compound	space group	theory	result
HI8	P-1, no. 2	r2SCAN+rVV10	ΔHf 0.08 eV atom⁻¹
BaMg4Y	F-43m, no. 216	DFT-r2SCAN	main component Vzz of the EFG tensor at Ba 0.00 ×10²¹ V/m²; main component Vzz of the EFG tensor at Y 0.00 ×10²¹ V/m²; main component Vzz of the EFG tensor at Mg 0.36 ×10²¹ V/m²; electric field gradient asymmetry η at the magnesium nucleus 0.00; modulus of the magnesium nuclear quadrupole coupling e²Qq/h 1.75 MHz; highest nuclear quadrupole resonance frequency of magnesium 0.524 MHz